Computed values

binary-encounter-Bethe (BEB) theory on Hartree-Fock orbitals with an ωB97M-V threshold gives gaseous S2Cl2 (name: disulfur dichloride) (remark: not checked against measurements) an electron energy at the peak of the ionization cross section of 68 eV. binary-encounter-Bethe (BEB) theory on Hartree-Fock orbitals with an ωB97M-V threshold predicts that gaseous pyrazole (remark: not checked against measurements) has an electron energy at the peak of the ionization cross section of 80 eV.